Simulation summary

With PBEsol, we obtain for ordered Sn2CdSe0.5Te2.5 (P3m1) (lattice fixed to that of Sn4Ge2SeTe5) a calculated VBM–CBM gap of 0.00 eV. Calculations on Mo6PtIr (Pm-3) with LDA (VWN) yield a calculated VBM–CBM gap of 0.00 eV.